compound, space group, system, theory, result
monoclinic Ni6PdFe2, "C2/m, No. 12", -, DFT (PBEsol), minimum interatomic distance 2.421 Å
L12 Al3Tm, -, -, DFT (PBEsol), cell volume per atom 18.3 Å^3/atom
monoclinic Pb4Mg3Se7, "C2/m, No. 12", "(100) face, 8.3 Å thick film", DFT (r2SCAN), electron affinity 4.26 eV
Ir4Al, I4/m, -, SevenNet-l3i5 (machine-learned potential), elastic stiffness c44 138.4 GPa; ν_VRH 0.355; longitudinal sound speed in the polycrystalline material 5.008 km/s; isotropic aggregate V_S 2.372 km/s; elastic-constant Debye temperature T_D 326.4 K
trigonal Ba2BO3Br, "P-3m1, No. 164", "B-site Al, 1/6 substitution", DFT (r2SCAN), calculated width of the largest electronic gap close to E_F 3.846 eV; calculated gap between the highest occupied and lowest unoccupied levels 3.846 eV
KLi2F3, I4/mmm, -, hybrid DFT (HSE06), enthalpy of formation -2.96 eV atom⁻¹
tetragonal Al2HfSc9, "P4/mmm, No. 123", "neutral Sc vacancy (site 4 of 4), 24-atom simulation cell, with respect to the elemental phases", DFT (r2SCAN), E_form 1.95 eV
AgPt5Mg6, -, "slab model of the (001) surface, ~14 Å thick ({101} of the parent tetragonal lattice), outermost Mg replaced by In", DFT (PBEsol), WF 4.49 eV